[r2SCAN with semicore states] amorphous In-Ga-Zn oxide (In:Ga:Zn = 2:1:3), O atom (bonded to 2 In and 2 Zn at 1.93 to 2.25 Å), defect-free, quenched sample 6 (remark: such values missed their lab check; a learned potential made the glass; the sign means little, as η is near 1): quadrupole coupling C_Q of ¹⁷O = -2.37 MHz
[HSE06 on r2SCAN geometries] In-Ga-Zn oxide (amorphous, 1:3:6 metal atomic ratio), O atom (bonded to 3 Zn; 3.10 Å from the defect) at an O vacancy (charge 0; the missing O was bonded to 1 Ga and 3 Zn; nearest metals Ga at 1.6 Å, Zn at 1.7 Å, Zn at 1.8 Å, Zn at 2.7 Å and Zn at 3.0 Å) (remark: such values missed their lab check; a learned potential made the glass): quadrupole coupling C_Q of ¹⁷O = 5.45 MHz
[r2SCAN] non-crystalline In-Ga oxide of metal composition In:Ga = 3:1, O atom (bonded to 4 In; 2.40 Å from the defect) at an O vacancy holding two H (charge 0; as two H on metals; the missing O was bonded to 3 In and 1 Ga; nearest metals In at 2.1 Å, Ga at 2.2 Å, In at 2.3 Å, In at 2.4 Å and In at 3.3 Å) (remark: such values missed their lab check; a learned potential made the glass): quadrupole coupling C_Q of ¹⁷O = 3.72 MHz, field-gradient asymmetry η = 0.16
[LAK on r2SCAN geometries] In-Ga-Zn oxide (amorphous, 3:1:1 metal atomic ratio), O atom (bonded to 4 In; 3.17 Å from the defect) at an O vacancy (charge +2; the missing O was bonded to 2 In and 1 Ga; nearest metals Ga at 2.1 Å, In at 2.2 Å, In at 2.3 Å, In at 3.2 Å and Zn at 3.3 Å) (remark: such values missed their lab check; a learned potential made the glass; includes a lasting rearrangement of the glass): quadrupole coupling C_Q of ¹⁷O = 1.35 MHz
[HSE06 on r2SCAN geometries] non-crystalline Ga-Zn oxide of metal composition Ga:Zn = 1:1, O atom (bonded to 1 Ga and 3 Zn; 2.42 Å from the defect) at interstitial H (charge -1; as H on metal; nearest metals Zn at 1.7 Å, Ga at 1.8 Å, Zn at 2.6 Å, Ga at 2.7 Å and Zn at 2.7 Å) (remark: such values missed their lab check; a learned potential made the glass; usually not the lowest form at this charge): quadrupole coupling C_Q of ¹⁷O = -3.72 MHz
[LAK on r2SCAN geometries] non-crystalline Ga-Zn oxide of metal composition Ga:Zn = 1:5, O atom (bonded to 2 Ga and 1 Zn; 2.70 Å from the defect) at an O vacancy holding one H (charge +1; as H on metal; the missing O was bonded to 2 Ga and 1 Zn; nearest metals Ga at 1.9 Å, Ga at 2.0 Å, Zn at 2.6 Å, Zn at 3.0 Å and Zn at 3.4 Å) (remark: such values missed their lab check; a learned potential made the glass): quadrupole coupling C_Q of ¹⁷O = 4.56 MHz
[LAK on r2SCAN geometries] amorphous In-Ga-Zn oxide (In:Ga:Zn = 2:3:1), O atom (bonded to 1 In, 1 Ga and 2 Zn; 2.90 Å from the defect) at an O vacancy (charge +2; the missing O was bonded to 2 Ga and 1 Zn; nearest metals Ga at 2.0 Å, Zn at 2.1 Å, Zn at 2.7 Å, Ga at 3.2 Å and Ga at 3.2 Å) (remark: such values missed their lab check; a learned potential made the glass; includes a lasting rearrangement of the glass): quadrupole coupling C_Q of ¹⁷O = 3.27 MHz
[LAK on r2SCAN geometries] non-crystalline Ga-Zn oxide of metal composition Ga:Zn = 2:1, O atom (bonded to 2 Ga and 1 Zn; 2.84 Å from the defect) at interstitial H (charge +1; as a hydroxyl; nearest metals Ga at 2.4 Å, Zn at 2.5 Å, Ga at 2.5 Å, Ga at 2.6 Å and Zn at 3.3 Å) (remark: such values missed their lab check; a learned potential made the glass; the sign means little, as η is near 1): quadrupole coupling C_Q of ¹⁷O = -3.89 MHz